DFT results

compound  space group  case  method  remark  result
monoclinic Tl4SiS4  Cc  N atom occupying a S lattice site, at (0.47, 0.06, 0.62), Wyckoff 4a  r2SCAN+rVV10 with HSE06 band edges  further charges may be stable  transition level above valence band (+1/-1) 0.49 eV; transition level below conduction band (+1/-1) 1.95 eV
tetragonal Cu2GaBS4  I-4  antisite S on the B sublattice  r2SCAN with HSE06 band edges  -  transition level above valence band (+1/0) 0.56 eV; transition level below conduction band (+1/0) 2.52 eV; transition level above valence band (0/-1) 1.26 eV; transition level below conduction band (0/-1) 1.82 eV; transition level above valence band (-1/-2) 1.55 eV; transition level below conduction band (-1/-2) 1.53 eV